Q: What does HSE06 give for Lu substituting for Y in LaYOs4 in F-43m (1 in 4)?
A: The N(E) within ~0.4 eV of EF is 0.745 states/eV per atom.

Q: What does HSE06 give for Zn substituting for Ga (next to 6 Ga, 1 Ni and 6 Pd) in Pd3NiGa4 in R3 (12.5% Zn)?
A: The N(E) within ~0.4 eV of EF is 0.318 states/eV per atom.

Q: What does r2SCAN give for carbon replacing nitrogen (site 2 of 4) in tetragonal Hf5Zr2N7 in #139 (14.3% C)?
A: The N(E) within ~0.4 eV of EF is 0.275 states/eV per atom.

Q: What does TM give for gold replacing rhodium in cubic V7Rh in #229 (1 in 4)?
A: The N(E) within ~0.4 eV of EF is 1.228 states/eV per atom.

Task: estimate the r2SCAN result for a neutral N interstitial in ZrWN2 in P-6m2 (32-atom cell).
Answer: N(E) within ~0.4 eV of EF 0.344 states/eV per atom

Q: What does PBEsol give for MgSc2Zr in P4/mmm?
A: The N(E) within ~0.4 eV of EF is 1.089 states/eV per atom.

Q: What does AM05 give for V5RuSi2 in P-4m2?
A: The N(E) within ~0.4 eV of EF is 0.606 states/eV per atom.

Q: What does PBEsol give for Na substituting for Ta in 1T-TaS2 in P-3m1 (25% Na)?
A: The N(E) within ~0.4 eV of EF is 0.321 states/eV per atom.